First-principles data

Within optB88-vdW on rev-vdW-DF2 geometries, an ordered monolayer of the sulfonic acid C10H5F17O3S (R-SO3H → RSO3* + H*, R = 1H,1H,2H,2H-perfluorodecyl, H* on a surface anion) on bare (001)-oriented monoclinic WO3 surface (1.84 molecules per nm², 1 per cell) (remark: not checked against measurements; protons moved, so the layer isn't quite the equation's product) is found to have a reaction energy per molecule (from the uncoated surface and the gas, negative if favourable) of -2.55 eV.
Chromium on the silicon site (Cr_Si) in β-Si3N4 (space group P63/m, #176) (in its lowest form at each charge) was studied in DFT-HSE06 (remark: the supercell may bias an open shell's anisotropy; not checked against measurements), where its transition level above the valence band top at a hydrostatic volume change of -1.5% (0/-1) equals 2.644 eV, its transition level above the valence band top at a hydrostatic volume change of +1.5% (0/-1) equals 2.499 eV, its transition level above the valence band top at -2% biaxial strain in the (001) plane (0/-1) equals 2.589 eV, its transition level above the valence band top at +2% biaxial strain in the (001) plane (0/-1) equals 2.528 eV, its transition level above the valence band top at -1% strain under uniaxial stress along [100] in the most favourable orientation (0/-1) equals 2.568 eV and its transition level above the valence band top at +1% strain under uniaxial stress along [100] in the most favourable orientation (0/-1) equals 2.564 eV.
gaseous Mo(CO)5 (name: pentacarbonylmolybdenum) was studied in ωB97M-V without VV10//ωB97X-D3(BJ), where its dipole moment equals 2.77 D.
One impact of a neutral 25 eV Ar atom on Si(100)-(2×1):H with one H per dimer Si atom (incident along the normal, aimed at a point 0.1 Å from the middle of the widest gap between the top atoms, on a line that passes 1.91 Å from Si 1.2 Å below the top and 0.15 Å from Si 2.5 Å below the top, slab at 0 K, at the moment of the greatest force on the projectile) was studied in r2SCAN molecular dynamics (remark: one trajectory, not a mean), where its force on the projectile equals 26.6 eV/Å, its distance from the projectile to the nearest Si atom equals 1.60 Å and its kinetic energy of the projectile equals 6.29 eV.